Simulation summary

We ran HSE06 (partly with r²SCAN force constants) + T-matrix and Boltzmann transport on a cobalt substitutional on gallium (CoGa) in wurtzite gallium mononitride (charge state +2, free-carrier scattering neglected, directionally averaged) (remark: the same calculation in r2SCAN missed its lab check on dopants that give free carriers; the defect's scattering is probably a little low; the change in the bonds probably reaches beyond the atoms calculated; from a small supercell, whose images affect the defect strongly) and found that its lattice contribution to the thermal conductivity at room temperature with 1 × 10¹⁷ defects per cm³ is 238 W m-1 K-1, its phonon heat conductivity for 1 × 10¹⁸ defects per cubic centimetre at room temperature is 236 W m-1 K-1, its phonon contribution to the thermal conductivity at room temperature with 1 × 10¹⁹ defects per cm³ is 220 W m-1 K-1, its κ_latt(300 K) at a defect concentration of 1×10²⁰ cm⁻³ is 160 W m-1 K-1 and its kL (300 K, defect conc. 1e21 cm⁻³) is 88.2 W m-1 K-1.